Calculated properties

Rb2KCrF6 (space group Fm-3m) by r2SCAN+U → band gap pressure coefficient 32.1 meV/GPa, computed volume deformation potential of the band gap a_V -1.39 eV, computed V(∂E_g^dir/∂V) -1.39 eV, logarithmic volume derivative of the magnetic moment 0.03, modulus of hydrostatic compression 43.1 GPa
La₄Te₃S₄ (space group C2/m, no. 12) by r2SCAN+rVV10 → band gap pressure coefficient -34.0 meV/GPa, computed volume deformation potential of the band gap a_V 1.65 eV, computed V(∂E_g^dir/∂V) 1.57 eV, modulus of hydrostatic compression 48.7 GPa
Ba2In2O5 (space group C2/c) by DFT-r2SCAN → band gap pressure coefficient 24.1 meV/GPa, computed volume deformation potential of the band gap a_V -2.49 eV, computed V(∂E_g^dir/∂V) -2.49 eV, modulus of hydrostatic compression 104 GPa
C₁₀H₈MnN₆O₄S₂ (space group P1̄, no. 2) by r2SCAN+rVV10 → band gap pressure coefficient -45.8 meV/GPa, computed volume deformation potential of the band gap a_V 0.75 eV, computed V(∂E_g^dir/∂V) 0.70 eV, logarithmic volume derivative of the magnetic moment 0.06, modulus of hydrostatic compression 16.4 GPa
Ag3PO4 (space group I-42m) by DFT-r2SCAN → band gap pressure coefficient -8.2 meV/GPa, computed volume deformation potential of the band gap a_V 0.74 eV, computed V(∂E_g^dir/∂V) 0.23 eV, modulus of hydrostatic compression 90.6 GPa
vanadium(III) oxide bromide (VOBr) (space group Pmmn, no. 59) by r2SCAN+U+rVV10 → band gap pressure coefficient -12.0 meV/GPa, computed volume deformation potential of the band gap a_V 0.40 eV, computed V(∂E_g^dir/∂V) 0.14 eV, logarithmic volume derivative of the magnetic moment 0.05, modulus of hydrostatic compression 33.1 GPa
Na₅V₃F₁₄ (space group Cccm, no. 66) by r2SCAN+U → band gap pressure coefficient -5.2 meV/GPa, computed volume deformation potential of the band gap a_V 0.24 eV, computed V(∂E_g^dir/∂V) 0.24 eV, logarithmic volume derivative of the magnetic moment 0.02, modulus of hydrostatic compression 46.9 GPa
scheelite-type sodium metaperiodate by DFT-r2SCAN → band gap pressure coefficient -25.0 meV/GPa, computed volume deformation potential of the band gap a_V 0.85 eV, computed V(∂E_g^dir/∂V) 0.66 eV, modulus of hydrostatic compression 33.8 GPa